Calculated properties

At the DFT-PBE level, K5LiS6 (Amm2) shows a volume of 30.1 Å³ per atom.
At the PBE+U level, LaSm3Cr4O12 (Pm) shows a volume of 11.9 Å³ per atom.
At the DFT-r2SCAN level, tetragonal As3 Cs1 Hg4 (P4/mmm) shows a volume of 28.5 Å³ per atom.
At the EAM (force field) level, orthorhombic Au1 Pd1 (Imma) shows a volume of 15.8 Å³ per atom.